Calculated properties

the (100) AuAg$_{5}$Y$_{6}$ surface (space group Cmmm, orthorhombic) (terminated by AuAg5Y6 over AuAg5Y6) was studied in r²SCAN, where its WF equals 3.34 eV.